Calculated properties

Compound  Symmetry  System  Theory  Remark  Calculated band gap [eV]  measured
Ag2InSbSe4  No. 5  -  vdW-DF2  -  0.76  -
MgBH5  No. 15  -  HSE06  -  5.59  -
C12H28NiP2Se4  No. 14  under 4.5 GPa pressure  rVV10  doubtful: the cell isn't fully relaxed  0.92  -
C2H6O2S  No. 63  -  HSE06+D3  -  8.07  -
IrCoNi2Si8  No. 166  under 6 GPa pressure  HISS  -  0.00  -
Ni8Mg  No. 139  -  HISS  -  0.00  -
Mg2BeCd2HgSe6  No. 6  -  PBE0  -  2.75  -
Ti2NbMoS8  No. 25  [100] axis strained uniaxially by +1%  rev-vdW-DF2  -  0.00  -
V2CoNiSi2  No. 115  (001) plane strained biaxially by +1%  mBEEF  -  0.00  -
4H-germanium carbide  No. 186  [0001] axis strained uniaxially by -1.5%  RS-DDH  -  2.97  -
HfZr2N  Cmc21  -4.5% biaxial strain in the (010) plane  r²SCAN  -  0.00  -
Bi2S3  P31c  +1.6% biaxial strain in the (0001) plane  HSE06  -  1.81  unstrained Bi2S3 (Pnma): band gap = 1.3 eV (direct)
CoNi4  I4/m  +1.5% shear strain between [110] and [001]  HSE06  -  0.00  -
Ba2IrRhNb2F2  No. 115  with the lattice vectors of Ba2IrRhSb2F2  PBEsol+DMFT  -  0.00  -
Mg5HgS4Se2  No. 156  (11-20) plane strained biaxially by -1.5%  B1WC  -  2.19  -
W2VSe4Te2  P3m1  -3% biaxial strain in the (0001) plane, other dimensions held  HSE06+D3(BJ)  -  0.00  -
stannite-type copper zinc germanium sulfide  -  +4.5% shear, axes [001] and [100]  revPBE0  -  2.36  unstrained Cu2ZnGeS4 (stannite, I-42m): band gap = 2.25 eV (300 K, direct)
Sb2Ga2Se3Te3  No. 10  -  HSE06+D3(BJ)  -  0.00  -
Pu3Pb  No. 99  -  HSE12s  -  0.00  -
TiCu2Al  No. 225  -  HSE03  -  0.00  -
Ag4Cd4Bi  I4/mmm  -  WC  -  0.00  -
FeTi2Ga2  P4/mbm  -  PBEsol+SOC  -  0.00  -
SnCdS2  No. 164  with the lattice vectors of SnHgS2  HSE06  -  0.00  -
Hf6GeSi  Pm-3  -  MS-PBEl  -  0.00  -